DFT results

[SevenNet-0 (machine-learned potential)] NiIr7 (Fm-3m, No. 225) (remark: without LO-TO splitting): maximum zone-center phonon frequency (no LO-TO splitting) = 155 cm⁻¹
[G0W0+BSE] Sc2InN3 (P-3m1), at 2 GPa: refractive index at λ = 589 nm from the Bethe–Salpeter equation = 3.121